| compound | symmetry | functional | result |
|---|---|---|---|
| MnInF5 | C2/c | r2SCAN+U | ⟨V_Bader⟩(Mn) 10.5 Å³; ⟨V_Bader⟩(In) 11.3 Å³; ⟨V_Bader⟩(F) 16.2 Å³ |
| Mg4TaPt5 | P4/mmm | r²SCAN | ⟨V_Bader⟩(Mg) 5.1 Å³; ⟨V_Bader⟩(Ta) 13.2 Å³; ⟨V_Bader⟩(Pt) 24.5 Å³ |
| Fr2Pu3O8(TeO3)2 | P-1 | r2SCAN+U | ⟨V_Bader⟩(Fr) 42.2 Å³; ⟨V_Bader⟩(Pu) 14.1 Å³; ⟨V_Bader⟩(Te) 23.8 Å³; ⟨V_Bader⟩(O) 16.4 Å³ |
| monoclinic CrRbP2Se7 | C2 | r2SCAN+rVV10 | ⟨V_Bader⟩(Rb) 29.7 Å³; ⟨V_Bader⟩(Cr) 10.8 Å³; ⟨V_Bader⟩(P) 15.0 Å³; ⟨V_Bader⟩(Se) 33.0 Å³ |
| orthorhombic SnIn2MgBa | Imm2 | r²SCAN | ⟨V_Bader⟩(Ba) 30.3 Å³; ⟨V_Bader⟩(Mg) 9.4 Å³; ⟨V_Bader⟩(In) 34.2 Å³; ⟨V_Bader⟩(Sn) 41.5 Å³ |
| monoclinic C8H10O8P2U | P21/c | r2SCAN+rVV10 | ⟨V_Bader⟩(U) 15.0 Å³; ⟨V_Bader⟩(H) 5.3 Å³; ⟨V_Bader⟩(C) 10.8 Å³; ⟨V_Bader⟩(P) 3.5 Å³; ⟨V_Bader⟩(O) 17.6 Å³ |
| AgIn | P-6m2 | r²SCAN | ⟨V_Bader⟩(Ag) 20.2 Å³; ⟨V_Bader⟩(In) 20.9 Å³ |
| C15b Ni4MgNd | - | r²SCAN | ⟨V_Bader⟩(Nd) 18.1 Å³; ⟨V_Bader⟩(Mg) 6.1 Å³; ⟨V_Bader⟩(Ni) 15.7 Å³ |
| ScIrPtZn | Pmmm | r²SCAN | ⟨V_Bader⟩(Sc) 9.1 Å³; ⟨V_Bader⟩(Ir) 20.2 Å³; ⟨V_Bader⟩(Pt) 20.2 Å³; ⟨V_Bader⟩(Zn) 11.3 Å³ |
| tetragonal Ni4MgSi2 | I4/mcm | r²SCAN | ⟨V_Bader⟩(Mg) 6.1 Å³; ⟨V_Bader⟩(Ni) 13.4 Å³; ⟨V_Bader⟩(Si) 13.6 Å³ |
| Y5Ge3O | P63/mcm | r²SCAN | ⟨V_Bader⟩(Y) 16.1 Å³; ⟨V_Bader⟩(Ge) 33.0 Å³; ⟨V_Bader⟩(O) 14.0 Å³ |
| tetragonal Ru4LaGe6 | I-42m | r²SCAN | ⟨V_Bader⟩(La) 20.5 Å³; ⟨V_Bader⟩(Ru) 17.5 Å³; ⟨V_Bader⟩(Ge) 17.5 Å³ |
| BaAg5S4 | P-1 | r2SCAN+rVV10 | ⟨V_Bader⟩(Ag) 22.2 Å³; ⟨V_Bader⟩(Ba) 26.5 Å³; ⟨V_Bader⟩(S) 27.6 Å³ |
| Hf3ZrGe2 | Fmm2 | r²SCAN | ⟨V_Bader⟩(Hf) 18.8 Å³; ⟨V_Bader⟩(Zr) 17.0 Å³; ⟨V_Bader⟩(Ge) 21.5 Å³ |
| triclinic Ba3SrC8O16 | P1 | r²SCAN | ⟨V_Bader⟩(Ba) 24.9 Å³; ⟨V_Bader⟩(Sr) 17.4 Å³; ⟨V_Bader⟩(C) 5.3 Å³; ⟨V_Bader⟩(O) 17.2 Å³ |
| trigonal Pu2O2CN2 | P-3m1 | r²SCAN | ⟨V_Bader⟩(Pu) 18.8 Å³; ⟨V_Bader⟩(C) 8.1 Å³; ⟨V_Bader⟩(O) 13.1 Å³; ⟨V_Bader⟩(N) 17.6 Å³ |